Computed values

Crystal; System; Functional; Remark; Quadrupole coupling C_Q of ⁶⁷Zn [MHz]
low-density a-InGaZnO4 (ρ = 4.75 g/cm³); "Zn atom (bonded to 4 O; 2.47 Å from the defect) at interstitial H (charge -1; as a hydroxyl; nearest metals Zn at 2.5 Å, In at 2.8 Å, Ga at 2.9 Å, In at 2.9 Å and Ga at 3.5 Å)"; HSE06 on r2SCAN geometries; "such values missed their lab check; a learned potential made the glass; it may ionize in a larger cell; metals trap two of the electrons, and in HSE06 such forms are almost never as stable as charge +1; includes a lasting rearrangement of the glass"; -13.2